First-principles data

Compound; Symmetry; System; Functional; Average linear-response Hubbard U [eV]; Average intersite interaction V with the ligands from linear-response theory [eV]; d-state share of the valence band edge calculated with PBEsol+U+V [%]
barium monoferrite; Cmc21; element: Fe; PBEsol+U+V; 6.26; 1.48; 13
Ni34Re3O40; I4/mmm; element: Re; PBEsol+U+V; 3.41; 0.57; 54
Ba2Cu7(AsO4)6; P-1; element: Cu; PBEsol+U+V; 9.39; 1.12; 3
MgMo2O4; Fd-3m; element: Mo; PBEsol+U+V; 4.28; 0.83; 62
α-Sr2VO4; I4/mmm; element: V; PBEsol+U+V; 6.61; 1.51; 31
CaLaCrVO6; Pc; element: V; PBEsol+U+V; 6.43; 1.14; 20
Magnéli phase tetravanadium heptoxide; -; element: V; PBEsol+U+V; 6.50; 1.26; 39